amorphous InGaZnO4 of low density (4.75 g/cm³), O atom (neighbours Zn at 1.95 Å (which has 4 O), In at 2.09 Å (5 O), In at 2.09 Å (3 O); 3.78 Å from the defect) at an O vacancy holding one H (charge 0; as H on metal; the missing O was bonded to 2 In and 1 Ga; nearest metals Ga at 1.7 Å, In at 1.9 Å, Ga at 3.3 Å, In at 3.4 Å and Zn at 3.7 Å)
functional: DFT-r2SCAN
remark: not checked against measurements; a learned potential made the glass; this form is never the stable one in HSE06
A_iso(¹⁷O): -83.0 MHz
smallest-magnitude principal value of the ¹⁷O hyperfine tensor: -71.0 MHz
intermediate-magnitude principal component of the oxygen-17 hyperfine interaction: -72.0 MHz
principal ¹⁷O hyperfine coupling constant of largest magnitude: -105 MHz

amorphous In-Ga-Zn oxide (In:Ga:Zn = 3:2:1), O atom (neighbours Ga at 1.83 Å (which has 2 O), Ga at 1.87 Å (4 O), Ga at 1.90 Å (5 O); 2.84 Å from the defect) at an O vacancy holding one H (charge 0; as H on metal; the missing O was bonded to 2 In and 1 Ga; nearest metals Ga at 1.9 Å, In at 2.0 Å, In at 2.3 Å, Ga at 3.3 Å and Zn at 3.4 Å)
functional: HSE06 on r²SCAN geometries
remark: not checked against measurements; a learned potential made the glass; it may ionize in a larger cell; this form is never the stable one in HSE06
A_iso(¹⁷O): -60.0 MHz
smallest-magnitude principal value of the ¹⁷O hyperfine tensor: -46.9 MHz
intermediate-magnitude principal component of the oxygen-17 hyperfine interaction: -47.5 MHz
principal ¹⁷O hyperfine coupling constant of largest magnitude: -85.7 MHz